[DFT (r2SCAN)] NaB3O3(OH)4 in C2/c: electron effective mass for density of states calculations = 0.58 m0, CB effective density of states at 300 K = 1.1e+19 per cm³, ΔE to next CB = 1.36 eV, effective mass (holes) = 22 m0, mdh* = 15 m0, hole effective density of states (Nv) at 300 K = 1.5e+21 per cm³
[r²SCAN+rVV10] orthorhombic RbMgAuSe2 in Cmme, no. 67: electron effective mass for density of states calculations = 0.69 m0, CB effective density of states at 300 K = 1.4e+19 per cm³, ΔE to next CB = 0.17 eV, effective mass (holes) = 0.71 m0, mdh* = 1.8 m0, hole effective density of states (Nv) at 300 K = 6.3e+19 per cm³